{"formula": "Mg6 O5 Se1", "sg": "P31m", "xc": "HSE06", "calculated band gap [eV]": 4.19}
{"formula": "Ba2 Br7 Ca2 I1", "sg": "Cm", "xc": "DD-r2SCANH", "calculated band gap [eV]": 6.42}
{"formula": "As2 Co2 Hf1 Zr1", "sg": "P-4m2", "xc": "HSE06", "calculated band gap [eV]": 1.88}
{"formula": "Mo2 Rh3 Ru1 Si2", "sg": "I4mm", "xc": "LDA", "calculated band gap [eV]": 0.00}
{"formula": "CuAgGeS2Te", "sg": "Cm", "case": "-1.5% biaxial strain in the (010) plane", "xc": "HSE06", "calculated band gap [eV]": 1.19}
{"formula": "Pt1 Sr1 Zn2", "sg": "R-3m", "xc": "HISS", "calculated band gap [eV]": 0.00}
{"formula": "Ca2 Ni1 Pd1 Zn1", "sg": "Imm2", "case": "under biaxial strain of -1.5% in the (001) plane", "xc": "HSE06", "calculated band gap [eV]": 0.00}
{"formula": "As1 Cu3 S4", "sg": "Pmn2₁", "case": "under biaxial strain of +1% in the (100) plane", "xc": "HSE06", "remark": "doubtful: the result may owe much to the strain of another method's geometry", "calculated band gap [eV]": 0.94, "measured": "unstrained As1 Cu3 S4 (enargite, Pmn21): band gap 1.3 eV"}
{"formula": "Co1 Ir3 W2", "sg": "R-3m", "xc": "r2SCAN", "remark": "not the ground state", "calculated band gap [eV]": 0.00}
{"formula": "Fr1 Nb1 S4 Tl2", "sg": "I-42m", "xc": "r2SCAN", "calculated band gap [eV]": 2.84}
{"formula": "C1 Lu2 Zn1", "sg": "P6₃/mmc", "xc": "HSEsol", "calculated band gap [eV]": 0.00}
{"formula": "RbTaSCl4", "sg": "C2", "xc": "rMGGAC", "calculated band gap [eV]": 2.92}
{"formula": "Au1 Br1 Ca2 O2", "sg": "R-3m", "case": "-4.5% (0001) biaxial strain, out-of-plane dimension fixed", "xc": "HSE06", "calculated band gap [eV]": 3.86}
{"formula": "H6 K2 Pd1", "sg": "Fm-3m", "case": "with the lattice vectors of Rb₂PdH₆", "xc": "M11-L", "calculated band gap [eV]": 3.15}
{"formula": "C3 Nb2 Ta4", "sg": "P3m1", "xc": "PBEsol", "calculated band gap [eV]": 0.00}
{"formula": "Ca1 Cs1 P1", "sg": "P4/nmm", "case": "under biaxial strain of +0.5% in the (001) plane", "xc": "SCAN0", "calculated band gap [eV]": 3.15}